Within ωB97X-D3(BJ), gaseous LaCl2Br⁻ (doublet, anion of: bromodichlorolanthanum) is found to have a zero-point energy E_ZP of 0.057 eV. gaseous SiH3(StBu)⁻ (doublet, anion of: (tert-butanethiolato)silane) was studied in ωB97X-D3(BJ) (remark: the ion is at best metastable), where its zero-point energy E_ZP equals 3.959 eV. Within ωB97X-D3(BJ), gaseous Al(C5Me5)Me2⁻ (doublet, rearranged, anion of: dimethyl(pentamethylcyclopentadienyl)aluminium) (remark: the ion is at best metastable) is found to have a zero-point energy E_ZP of 7.960 eV. Within ωB97X-D3(BJ), gaseous YMe (name: methylyttrium) is found to have a zero-point energy E_ZP of 0.884 eV, an ω_min (harmonic) of 310 cm⁻¹ and a highest ν_harm of 3080 cm⁻¹. gaseous CuH(acac)⁺ (singlet, rearranged, cation of: (acetylacetonato)hydridocopper) was studied in ωB97X-D3(BJ), where its zero-point energy E_ZP equals 3.403 eV. gaseous PtF4 (name: platinum tetrafluoride) was studied in ωB97X-D3(BJ), where its zero-point energy E_ZP equals 0.240 eV, its ω_min (harmonic) equals 139 cm⁻¹ and its highest ν_harm equals 752 cm⁻¹. Within ωB97X-D3(BJ), gaseous N2H4⁺ (doublet, cation of: hydrazine) is found to have a zero-point energy E_ZP of 1.411 eV, an ω_min (harmonic) of 49 cm⁻¹ and a highest ν_harm of 3684 cm⁻¹. Within ωB97X-D3(BJ), gaseous Pd(allyl)(NH2)⁻ (doublet, anion of: (allyl)(amido)palladium) is found to have a zero-point energy E_ZP of 2.507 eV.